Calculated properties

When Ca3MgO (Pm-3m) is calculated with PBEsol, the bulk modulus is 44 GPa.
We ran PBEsol+D3(BJ) on K2Ca2SbBi (P4mm) and found that its formation energy is -0.76 eV per atom.
When CoPtSi (F-43m) is calculated with r2SCAN, the formation energy is -0.51 eV per atom.
When Pt2NiGe (Fmmm) is calculated with LDA, the formation energy is -0.37 eV per atom.